Computed values

Q: What does AM05 give for ordered In₀.₂Ga₀.₄Al₀.₄Sb₀.₈As₀.₂ (Cm, No. 8) (remark: doubtful: it includes the strain energy of another functional's geometry)?
A: The energy of mixing ΔE_mix (reference states: InGa₂Al₂Sb₅ and InGa₂Al₂As₅, both in space group Cm) is 18.85 meV per atom.